Computed values

Within HSE06, CuGaW2O6 (space group R3) (+1.6% biaxial strain in the (0001) plane, other dimensions held) is found to have a theoretical band-gap energy of 0.0 eV. Within LMBJ, Ca5SeS3Te (space group Cm) is found to have a theoretical smallest direct gap of 3.196 eV. WV5N3 (space group P3m1) was studied in r2SCAN, where its volume equals 11 Å³/atom. Within B3LYP, CaSnS2 (space group P4/mmm) (+1.5% biaxial strain in the (001) plane) is found to have a strain energy Es of 3.925 meV atom⁻¹ and a direction-averaged in-plane stress σip (positive for tension) of 1.781 GPa. In3GaAl2Sb6 (space group P3m1) was studied in PBEsol, where its volume equals 32 Å³/atom. Ta2Pb (space group I4/mmm) was studied in PBEsol, where its formation energy equals 0.3 eV atom⁻¹. strontium hafnate (space group Cmcm) (+3% biaxial strain in the (001) plane, other dimensions held) was studied in r2SCAN, where its total (electronic + ionic) dielectric constant equals 68. As measured, unstrained SrHfO3 (Pnma) has a static permittivity of 19 (approximate value). Within HISS, CuVO3 (space group Cmcm) (remark: doubtful) is found to have a theoretical band-gap energy of 2.0 eV. Within vdW-DF2, stannite copper zinc silicon sulfide is found to have an elastic stiffness constant C13 of 49.23 GPa, an elastic stiffness constant C33 of 87.92 GPa, an elastic stiffness constant C44 of 42.48 GPa, a Poisson's ratio νH in the Hill approximation of 0.286, a polycrystalline longitudinal sound velocity of 5.357 km/s and a polycrystalline shear wave velocity of 2.932 km/s. HfTiO (space group P3m1) was studied in MACE-MPA-0 (machine-learned potential) (remark: without LO-TO splitting), where its highest Γ-point phonon frequency equals 358 cm-1. CsLiH2 (space group R3m) was studied in r2SCAN, where its volume equals 19 Å³/atom. Li2HgGeS2Te2 (space group C2) was studied in r2SCAN, where its electron effective mass m* equals 0.18 m0. SrCa2P2 (space group P-3m1) was studied in LDA, where its electron effective mass m* equals 0.69 m0. Within PBEsol, CdZnS2 (space group I-42d) is found to have a theoretical smallest direct gap of 1.430 eV. V2TaSn (space group Cmcm) was studied in r2SCAN, where its density of states N(E) averaged over approximately EF ± 0.2 eV equals 0.768 states/eV per atom. LiC2HO2 (space group P-1) was studied in r2SCAN, where its total (electronic + ionic) dielectric constant equals 4. Within PBEsol, Au2AlAsS4 (space group P1) is found to have a Debye temperature ΘD from the average sound velocity of 150.7 K. Zr2CuAs4 (space group P-4m2) was studied in MACE-MPA-0 (machine-learned potential), where its elastic stiffness constant C44 equals 67.03 GPa, its Poisson's ratio νH in the Hill approximation equals 0.289, its polycrystalline longitudinal sound velocity equals 5.307 km/s, its polycrystalline shear wave velocity equals 2.890 km/s and its Debye temperature ΘD from the average sound velocity equals 363.3 K. Within r2SCAN, Ti6TaSiC4 (space group P-6m2) is found to have a crystal density of 6.035 g/cm^3, a mean nearest-neighbour distance of 2.229 Å, an a-axis lattice constant of 3.044 Å, a unit-cell edge length c of 18.66 Å and an average Ta-site bond length (12 nearest neighbors) of 3.040 Å. Within PET-OMat-S (machine-learned potential), BaAuPb3 (space group I4mm) (on the lattice of BaAuIn3) is found to have a minimum optical phonon frequency ω_min at the Γ point (imaginary modes negative) of 20.82 cm-1. molybdenum dinitride (space group P-6m2) was studied in r2SCAN, where its a-axis lattice constant equals 2.909 Å, its unit-cell edge length c equals 3.881 Å, its crystal density equals 7.235 g/cm^3, its mean nearest-neighbour distance equals 1.626 Å, its shortest Mo nearest-neighbour distance equals 2.090 Å and its d_max from Mo to its first coordination shell equals 2.090 Å. Within r2SCAN+D3(BJ), PdSnS4 (space group C2/m) is found to have a minimum optical phonon frequency ω_min at the Γ point (imaginary modes negative) of 111.6 cm-1. Lu2Pt2Ga (space group C2/m) was studied in HISS, where its volume equals 20 Å³/atom. NaSbTe2 (space group R-3m) was studied in PBEsol, where its formation energy equals -0.4 eV atom⁻¹. Cu2HfSe3 (space group P21/m) was studied in PBEsol, where its Debye temperature ΘD from the average sound velocity equals 222.9 K. V2MoTe6 (space group C2/m) (-1.5% uniaxial strain along [010]) was studied in LDA, where its volume equals 24 Å³/atom. Within PBEsol, VMnAl (space group I4mm) is found to have a density of states N(E) averaged over approximately EF ± 0.2 eV of 0.919 states/eV per atom and a mean Fermi velocity ⟨vF⟩ of 2.271 10⁵ m/s. Within r2SCANh, ScInN2 (space group R3m) (+0.75% uniaxial strain along [0001]) is found to have a theoretical smallest direct gap of 2.258 eV. Li2BaCaP2 (space group P-3m1) was studied in PBEsol, where its formation energy equals -1.0 eV atom⁻¹. Within HSE06, ZrNbW2N2 (space group Amm2) is found to have a formation energy of -0.6 eV atom⁻¹. Within MACE-MPA-0 (machine-learned potential), RbYSnBr6 (space group P312) is found to have an elastic stiffness constant C44 of 5.41 GPa, a Poisson's ratio νH in the Hill approximation of 0.308, a polycrystalline longitudinal sound velocity of 2.248 km/s, a polycrystalline shear wave velocity of 1.185 km/s and a Debye temperature ΘD from the average sound velocity of 112.4 K. MgHgSi2Sb4 (space group I-4) was studied in r2SCAN, where its Debye temperature ΘD from the average sound velocity equals 229.4 K.